Calculated properties

MgSiNSb (P3m1), -2% uniaxial strain along [0001]
functional: HSE06 hybrid DFT
calculated minimum direct energy gap: 0.985 eV